Calculated properties

When thiospinel MnCr2S4 is calculated with r2SCAN, the calculated density is 3.70 g/cm³, the energy relative to competing phases is -26 meV per atom and the energy of cohesion is 4.25 eV atom⁻¹.